Compound & Space group & Functional & Result \\
\hline
RaCs$_{4}$Cl$_{6}$ & R$\bar{3}$c, #167 & r2SCAN+rVV10 & ⟨V$_{Bader}$⟩(Cs) 39.1 Å3; ⟨V$_{Bader}$⟩(Ra) 29.6 Å3; ⟨V$_{Bader}$⟩(Cl) 37.6 Å3 \\
SnZrO$_{4}$ & I$\bar{4}$m2, #119 & r2SCAN & m$_{e}$* (DOS) 0.50 mₑ; effective DOS N$_{c}$ (T = 300 K) 8.8e+18 cm⁻³; energy separation between the two lowest conduction bands 0.88 eV; effective mass (holes) 4.5 mₑ; m*$_{DOS}$,h 5.3 mₑ; N$_{v}$ at 300 K 3.1e+20 cm⁻³ \\
Y$_{6}$P$_{3}$TeSe$_{2}$ & C2/m, #12 & r2SCAN & interband imaginary permittivity ε″ at 0.5 eV 11; interband imaginary permittivity ε″ at 0.75 eV 3.5; interband imaginary permittivity ε″ at 1 eV 1.7; interband imaginary permittivity ε″ at 1.25 eV 2.3; interband imaginary permittivity ε″ at 1.5 eV 6.8; interband imaginary permittivity ε″ at 2 eV 2.3 \\
AlAuPtPd & P4mm, #99 & r2SCAN & worst-axis ρ$_{0λ}$ 12.1 ×10⁻¹⁶ Ω m² \\
Sr3Ni3Cu & Cmcm & r2SCAN & ω$_{p}$ 2.51 eV; RMS Fermi velocity 2.93 ×10⁵ m/s; bulk resistivity × electron mean free path 24.6 ×10⁻¹⁶ Ω m²; min. plasma freq. 2.21 eV; ω$_{p}$,max 2.89 eV; ρ × λ (best axis) 19.7 ×10⁻¹⁶ Ω m² \\
Ga$_{3}$Zn$_{2}$Ba$_{3}$ & C2/m, #12 & r2SCAN & occupation n_5p per Ba atom 6.0; Ba 5p-band center vs. E$_{F}$ (occupied states) -14.04 eV; occupation n_3d per Zn atom 10; Zn 3d-band center vs. E$_{F}$ (occupied states) -7.57 eV; occupation n_4s per Ga atom 1.7; Ga 4s-band center vs. E$_{F}$ (occupied states) -5.72 eV \\
CuPdMgSi & F$\bar{4}$3m, #216 & r2SCAN & ω$_{p}$ 7.12 eV; RMS Fermi velocity 10.4 ×10⁵ m/s; bulk resistivity × electron mean free path 10.2 ×10⁻¹⁶ Ω m² \\
GaAg$_{2}$Ca$_{6}$ & Fmmm, #69 & r2SCAN & interband imaginary permittivity ε″ at 3 eV 2.9; interband imaginary permittivity ε″ at 5 eV 3.7 \\
Ba$_{6}$N$_{3}$H$_{2}$Cl & P$\bar{3}$m1, #164 & r2SCAN+rVV10 & computed bandgap 1.24 eV \\
BiCa$_{4}$SbO & I4mm, #107 & r2SCAN+rVV10 & band gap pressure coefficient -46.1 meV/GPa; computed dE_g/d ln V 2.26 eV; computed direct-gap volume deformation potential a$_{V}$ 1.58 eV; incompressibility K 49.0 GPa \\
K3TiOF5 & Cm & r2SCAN & occupation n_2p per F atom 5.7; barycentre of the filled part of the F 2p band referenced to the valence band edge E$_{v}$ -2.32 eV \\
AgIr$_{4}$La$_{2}$Ge$_{3}$ & P$\bar{4}$m2, #115 & r2SCAN & Fermi-level DOS projected onto La 5d orbitals (per eV per La atom) 0.51; Fermi-level DOS projected onto La 4f orbitals (per eV per La atom) 0.084; Fermi-level DOS projected onto Ir 5d orbitals (per eV per Ir atom) 0.43; Fermi-level DOS projected onto Ag 4d orbitals (per eV per Ag atom) 0.094; Fermi-level DOS projected onto Ge 4s orbitals (per eV per Ge atom) 0.059; Fermi-level DOS projected onto Ge 4p orbitals (per eV per Ge atom) 0.35 \\
Sc$_{2}$BiTl$_{3}$Se$_{6}$ & C2/m, #12 & r2SCAN shifted to the HSE06 gap + SOC & computed absorption onset energy minus bandgap 1.09 eV; absorption threshold for vertical transitions at α = 10 μm⁻¹ 1.95 eV; coefficient of direct absorption for 589 nm light 16 per μm; ideal solar conversion efficiency of a 0.5 micron thick PV cell without phonon-assisted absorption 5.9 % \\
chalcopyrite CuTlSe$_{2}$ & - & r2SCAN & Pugh's ratio B/G 2.73; longitudinal speed of sound 3.43 km s⁻¹; transverse sound velocity 1.70 km s⁻¹; mean acoustic wave velocity 1.91 km s⁻¹; θ$_{Debye}$ 193 K; glass limit of κ$_{lat}$ 0.44 W/m·K \\
MnAg$_{4}$Cl$_{7}$ & P1, #1 & r2SCAN+U & computed bandgap 0.00 eV \\
ordered Ba$_{0.75}$Sr$_{0.25}$TiO$_{3}$ & I4mm, #107 & r2SCAN shifted to the HSE06 gap & absorption threshold for vertical transitions at α = 1 μm⁻¹ 3.79 eV; computed absorption onset energy minus bandgap 0.47 eV; absorption threshold for vertical transitions at α = 10 μm⁻¹ 4.18 eV; coefficient of direct absorption for 589 nm light 0.00 per μm; ideal solar conversion efficiency of a 0.5 micron thick PV cell without phonon-assisted absorption 0.3 % \\